First-principles data

formula & system & method & remark & result \\
\hline
bare TiN(100) & reaction Ru(EtCp)(NC4H4) → C11H12NRu* + H* (by C-H scission, on the surface's metal atoms; Ru(EtCp)(NC4H4) = (ethylcyclopentadienyl)(pyrrolyl)ruthenium) at a full inhibitor layer of aniline (bound by aniline → C6H6N* + ½ H2; 4.5 per nm²), less one molecule per cell,, 1.78 nm² cell & optB88-vdW//r²SCAN+rVV10 & not checked against measurements; other bonds change too & reaction energy (from the separated reactants to the adsorbed products) 0.02 eV \\
adsorbate-free amorphous Al2O3 & reaction [C6H6N]* + HfCl4 → Cl* + [C6H6N]HfCl3 at a full inhibitor layer of aniline (bound by aniline → C6H6N* + H*; 2.7 per nm²), 1.11 nm² supercell & HSE06-D3(BJ)//r²SCAN+rVV10 & not checked against measurements; one patch of a glass that a learned potential made & reaction energy (from the separated reactants to the separated products) 0.37 eV \\